Calculated properties

H in Rh with 100 ppm Pd at 135 °C and +1.5 GPa was studied in DFT-PBE (remark: positive pressure is hydrostatic tension), where its binding energy at the trapping site equals 0.0289 eV.

Within DFT-r2SCAN, Ir6Sn3B2Sb2 (P-62m) is found to have a ρ_calc of 13.59 g/cm³, an energy above the convex hull of competing phases of 109 meV atom⁻¹, a crystal binding energy relative to isolated atoms of 5.61 eV/atom and a density of states at the Fermi level of 0.38 per eV per atom.

Within PBEsol, MgO: MgO with 2 B and 1 H added, and 3 Mg removed, in charge state −2, structure 2afc61 is found to have an energy difference ΔE with respect to the starting configuration of 0.09 eV.

AcPaO4 (R-3m) was studied in r²SCAN+rVV10, where its cell volume per atom equals 15.1 Å³ per atom.